[vdW-DF2] TiTa2W4 in C2/m (remark: doubtful: it includes the strain energy of another functional's geometry): enthalpy of formation = 0.01 eV atom⁻¹
[SevenNet-0 (machine-learned potential)] Cu₃Mg in Pm3̄m, #221: enthalpy of formation = -0.04 eV atom⁻¹
[PBEsol] SrAgTeCl in P4/nmm: enthalpy of formation = -1.39 eV atom⁻¹
[LDA] ZrVMoGa₄ in I4̄m2, #119 (remark: doubtful: it includes the strain energy of another functional's geometry): enthalpy of formation = -0.41 eV atom⁻¹
[rVV10] Re2MoSe4Te2 in P3m1: enthalpy of formation = -0.05 eV atom⁻¹
[PBEsol] Co6PtNi in C2/m: enthalpy of formation = -0.01 eV atom⁻¹
[rev-vdW-DF2] NbRe3S2Se6 in P-6m2: enthalpy of formation = -0.35 eV atom⁻¹
[SevenNet-0 (machine-learned potential)] CaIn₂O₄ in I4/mmm, #139: enthalpy of formation = -1.82 eV atom⁻¹
[PBEsol] MgZn4S3Te2 in R3m: enthalpy of formation = -0.63 eV atom⁻¹
[SevenNet-0 (machine-learned potential)] Ca3GeO5 in I4/mcm: enthalpy of formation = -2.58 eV atom⁻¹
[BEEF-vdW] Ni₅AgIn₉ in P31m, #157 (remark: doubtful: it includes the strain energy of another functional's geometry): enthalpy of formation = -0.07 eV atom⁻¹
[PET-OMAD-S (machine-learned potential)] PbSnMgSe₃ in I4mm, #107: enthalpy of formation = -0.70 eV atom⁻¹
[SevenNet-0 (machine-learned potential)] RuCo₂NiAl₄ in P4/mmm, #123: enthalpy of formation = -0.67 eV atom⁻¹
[PET-OMat-S (machine-learned potential)] Gd₂S₂Te in P3̄m1, #164: enthalpy of formation = -1.89 eV atom⁻¹
[r2SCAN] Hf₁₅Co in Cmmm, #65: enthalpy of formation = 0.13 eV atom⁻¹
[PBEsol] VAs in I4₁md, #109: enthalpy of formation = -0.54 eV atom⁻¹